Calculated properties

## Mg7Sb (#187), neutral Mg on the Sb site (Mg_Sb), 48-atom cell, Mg-rich
OFR2 results
remark: doubtful: it includes the strain energy of another functional's geometry
formation energy: 0.14 eV